According to PBE+U, Li$_{5}$Ag$_{3}$MnO$_{6}$ (space group Cc) has a unit-cell edge length a of 9.652 angstrom, a lattice parameter b of 5.904 angstrom, a unit-cell parameter c of 13.31 angstrom and a lattice angle β of the conventional cell of 103.7 deg.
At the PET-OMat-S (machine-learned potential) level, InAl6 (space group C2/m) shows a VRH shear modulus G of 14.32 GPa and a VRH-averaged elastic modulus E of 39.66 GPa.
According to MACE-MPA-0 (machine-learned potential), B4P2AsSb (space group Pmm2) (-1% uniaxial strain along [001]) (remark: without LO-TO splitting) has a highest phonon wavenumber at q = 0 (without LO–TO splitting) of 559 cm^-1.
At the PBE level, BaCaTi$_{2}$O$_{6}$ (space group Amm2) shows a ΔH$_{f}$ of -3.1 eV/atom.